Computed values

r²SCAN+rVV10 gives triclinic Na4Ge2Te5 [P-1] a gap slope with pressure of -64.7 meV/GPa, a computed gap slope with log volume of 1.29 eV, a computed least direct gap slope with log volume of 1.03 eV and a hydrostatic bulk modulus of 20.0 GPa. r²SCAN predicts that tetragonal copper aluminum oxide (CuAl2O4) [I41/amd] has a gap slope with pressure of 10.1 meV/GPa, a computed gap slope with log volume of -2.03 eV, a computed least direct gap slope with log volume of -2.10 eV, a log moment slope with log volume of -0.06 and a hydrostatic bulk modulus of 200 GPa. r²SCAN predicts that cubic yttrium gallium aluminum oxide (Y3Ga3Al2O12) [Ia-3d] has a gap slope with pressure of 31.8 meV/GPa, a computed gap slope with log volume of -5.72 eV, a computed least direct gap slope with log volume of -5.72 eV and a hydrostatic bulk modulus of 180 GPa. r²SCAN+rVV10 predicts that caoxite (CaC2O4·3H2O) has a gap slope with pressure of 8.2 meV/GPa, a computed gap slope with log volume of -0.22 eV, a computed least direct gap slope with log volume of -0.52 eV and a hydrostatic bulk modulus of 26.4 GPa. r²SCAN+rVV10 gives triclinic C20H18N4NiO6 [P-1] a gap slope with pressure of -94.4 meV/GPa, a computed gap slope with log volume of 1.85 eV, a computed least direct gap slope with log volume of 1.66 eV and a hydrostatic bulk modulus of 19.6 GPa. r²SCAN+rVV10 gives monoclinic ZrSe2S [P21/m] a gap slope with pressure of -102 meV/GPa, a computed gap slope with log volume of 3.67 eV, a computed least direct gap slope with log volume of 4.31 eV and a hydrostatic bulk modulus of 36.1 GPa. r²SCAN+rVV10 predicts that BaGa4Te7 [Pmn21] has a gap slope with pressure of -179 meV/GPa, a computed gap slope with log volume of 4.24 eV, a computed least direct gap slope with log volume of 4.17 eV and a hydrostatic bulk modulus of 23.7 GPa. r²SCAN gives CaSiN2 [P21/c] a gap slope with pressure of 22.1 meV/GPa, a computed gap slope with log volume of -2.62 eV, a computed least direct gap slope with log volume of -3.05 eV and a hydrostatic bulk modulus of 118 GPa. r²SCAN+rVV10 predicts that trigonal indium tin sulfide (InSnS3) [P-31m] has a gap slope with pressure of -85.5 meV/GPa, a computed gap slope with log volume of 2.11 eV, a computed least direct gap slope with log volume of 0.21 eV and a hydrostatic bulk modulus of 24.7 GPa. r²SCAN predicts that monoclinic scandium selenide (ScSe2) [C2/m] has a gap slope with pressure of -43.7 meV/GPa, a computed gap slope with log volume of 1.80 eV, a computed least direct gap slope with log volume of 0.57 eV and a hydrostatic bulk modulus of 41.2 GPa. r²SCAN+rVV10 predicts that triclinic C7H5LaO7S [P-1] has a gap slope with pressure of -16.7 meV/GPa, a computed gap slope with log volume of 0.58 eV, a computed least direct gap slope with log volume of 0.48 eV and a hydrostatic bulk modulus of 34.5 GPa. r²SCAN+rVV10 gives trigonal barium magnesium bismuth hydride (BaMgBiH) [P3m1] a gap slope with pressure of -26.7 meV/GPa, a computed gap slope with log volume of 0.86 eV, a computed least direct gap slope with log volume of -1.95 eV and a hydrostatic bulk modulus of 32.0 GPa.